Computed values

## cubic boron phosphide (BP) (No. 216), (100) cleavage
r2SCAN results
remark: this method missed its lab check; may depend on the slab's thickness; leaves out plastic flow and lattice trapping
Griffith fracture toughness K_Ic (min. over crack front orientations): 1.36 MPa m^0.5
highest mode-I Griffith critical stress intensity KG among all crack-front directions: 1.37 MPa m^0.5